{"formula": "Ru/Cu(110) (single adatom, 3% biaxial tensile strain)", "xc": "RPBE", "remark": "the same calculation in r2SCAN+rVV10 missed its lab check on metal adatoms; the adatom is metastable, as it's lower once it enters or rearranges the surface", "adsorption energy from the free atom (negative if bound) [eV]": -3.703}
{"formula": "individual Mo adatom on a one-atom-thick Ta overlayer lattice-matched to its Mo(110) substrate", "xc": "GGA-PBEsol", "remark": "the same calculation in r2SCAN+rVV10 missed its lab check on metal adatoms; the added element's arrangement is assumed", "adsorption energy from the free atom (negative if bound) [eV]": -5.296}
{"formula": "isolated In adatom on graphene", "xc": "rev-vdW-DF2", "remark": "the same calculation in r2SCAN+rVV10 missed its lab check on metal adatoms", "adsorption energy from the free atom (negative if bound) [eV]": -0.900}
{"formula": "a single Co adatom on Ru(0001)", "xc": "r2SCAN+rVV10", "remark": "this method missed its lab check on metal adatoms", "adsorption energy from the free atom (negative if bound) [eV]": -4.026}
{"formula": "single Mo adatom on one pseudomorphic layer of Ti grown on Ta(110)", "xc": "RPBE", "remark": "the same calculation in r2SCAN+rVV10 missed its lab check on metal adatoms; the added element's arrangement is assumed", "adsorption energy from the free atom (negative if bound) [eV]": -3.985}
{"formula": "single Mo adatom on one pseudomorphic layer of Nb grown on W(110)", "xc": "r2SCAN+rVV10", "remark": "this method missed its lab check on metal adatoms; the added element's arrangement is assumed", "adsorption energy from the free atom (negative if bound) [eV]": -3.921}
{"formula": "individual Fe atom on the (111) surface of Ag", "xc": "GGA-PBEsol", "remark": "the same calculation in r2SCAN+rVV10 missed its lab check on metal adatoms", "adsorption energy from the free atom (negative if bound) [eV]": -2.692}
{"formula": "a single Ir adatom on Rh(111) under 1.5% of biaxial compression", "xc": "RPBE", "remark": "the same calculation in r2SCAN+rVV10 missed its lab check on metal adatoms; functionals disagree on its spin", "adsorption energy from the free atom (negative if bound) [eV]": -4.395}
{"formula": "single Mo adatom on clean TiC(100)", "xc": "RPBE", "remark": "the same calculation in r2SCAN+rVV10 missed its lab check on metal adatoms", "adsorption energy from the free atom (negative if bound) [eV]": -3.107}
{"formula": "Ru/Ti(0001) (single adatom, 3% biaxial tensile strain)", "xc": "GGA-PBEsol", "remark": "the same calculation in r2SCAN+rVV10 missed its lab check on metal adatoms", "adsorption energy from the free atom (negative if bound) [eV]": -7.954}
{"formula": "single Ru adatom on clean TiN(100)", "xc": "RPBE", "remark": "the same calculation in r2SCAN+rVV10 missed its lab check on metal adatoms; the program warned about an electronic state", "adsorption energy from the free atom (negative if bound) [eV]": -3.147}
{"formula": "isolated Cu adatom on strained Co(0001) (in-plane εxx = εyy = −3%)", "xc": "RPBE", "remark": "the same calculation in r2SCAN+rVV10 missed its lab check on metal adatoms", "adsorption energy from the free atom (negative if bound) [eV]": -2.491}
{"formula": "single Fe adatom on H-terminated Si(111) (one H per surface Si atom)", "xc": "r2SCAN+rVV10", "remark": "this method missed its lab check on metal adatoms; the adatom is metastable, as it's lower once it enters or rearranges the surface; it lies within the top layers, so is no ordinary adatom", "adsorption energy from the free atom (negative if bound) [eV]": -2.591}
{"formula": "adsorbed Pt monomer on two Pt monolayers grown pseudomorphically on Ir(111)", "xc": "GGA-PBEsol", "remark": "the same calculation in r2SCAN+rVV10 missed its lab check on metal adatoms; the added element's arrangement is assumed", "adsorption energy from the free atom (negative if bound) [eV]": -4.706}
{"formula": "single Au adatom on clean AlN(10-10)", "xc": "HSE06+D3(BJ)//r2SCAN+rVV10", "remark": "the same calculation in r2SCAN+rVV10 missed its lab check on metal adatoms", "adsorption energy from the free atom (negative if bound) [eV]": -2.191}
{"formula": "individual Mo atom on the (0001) surface of Re", "xc": "GGA-PBEsol", "remark": "the same calculation in r2SCAN+rVV10 missed its lab check on metal adatoms", "adsorption energy from the free atom (negative if bound) [eV]": -5.744}